First-principles data

r2SCAN+rVV10 predicts that F-43m CdSe(110) on Fd-3m ZnGa2O4(110) has an ideal work of separation of 0.934 J/m2, a minimum interfacial distance of 2.29 Å and an interface dipole Δ of -0.274 eV.

r2SCAN+rVV10 with HSE06 band edges predicts that Cu2SnTe3 (010)/Pr2O2Te (103) (remark: this method failed a lab check: a barrier's change between two metals on one substrate; 4f levels left out) has an n-type Schottky barrier of 1.52 eV and a p-type Schottky barrier of 0.731 eV.

r2SCAN+rVV10 predicts that Ag (100)/RuO2 (110) has an ideal work of separation of 1.43 J/m2, a minimum interfacial distance of 2.09 Å and a contact potential of -1.23 eV.

r2SCAN+rVV10 gives YbPd (110)/WC (10-10) an ideal work of separation of 3.16 J/m2, a minimum interfacial distance of 2.06 Å and a contact potential of -2.19 eV.

r2SCAN+rVV10 predicts that ZrRu (110)/CaTiSiO5 (100) has a minimum interfacial distance of 2.08 Å and an interface dipole Δ of 0.372 eV.

r2SCAN+rVV10 predicts that LaRh2 (110)/TaB (111), fit 2 has an ideal work of separation of 3.92 J/m2, a minimum interfacial distance of 2.11 Å and a contact potential of -0.520 eV.

DFT (r2SCAN) predicts that huttonite (thorium silicate) has a minimal coincident interface area (MCIA) with Si(001) at 2% tolerance of 237 Å² and a lattice mismatch strain with Si(001) at the best simple match of 10.3 %.

r2SCAN+rVV10 predicts that Sm (0001)/TiS2 (0001) (remark: this method failed a lab check: work of separation) has an ideal work of separation of 2.77 J/m2.

r2SCAN+rVV10 predicts that P-3m1 Ta2C(01-11) on Ia-3 La2O3(110) (remark: this method failed a lab check: work of separation) has an ideal work of separation of 1.59 J/m2.

a fit to the RPA's screening (on r2SCAN's bands) gives La2Sn2O7 in P21/c a screening wavenumber of 1.32 Å⁻¹.

r2SCAN+rVV10 gives Re (0001) on a C-ended WC (0001) (tungsten carbide type) substrate an ideal work of separation of 6.94 J/m2, a metal–substrate work of adhesion W_a (not exceeding 2σ_metal) of 6.41 J/m2, a wetting angle θ of 0 ° and a vertical distance across the interface of 1.49 Å.

r2SCAN+rVV10 gives NbAu2 (10-10)/Pr2O2S (01-11) a minimum interfacial distance of 2.04 Å and an interface dipole Δ of 1.40 eV.